DFT results

| formula | system | method | remark | (+1/-1) charge transition level above the VBM of amorphous Si₃N₄ [eV] |
|---|---|---|---|---|
| N vacancy near the interface of SiO2 on Si3N4 (model 2) | site in the amorphous Si₃N₄ film, 2.2 Å off interface 2, CN = 3 (Si) | DFT (r2SCAN) | one site in one model; the same calculation in HSE06 missed its lab check | 2.19 |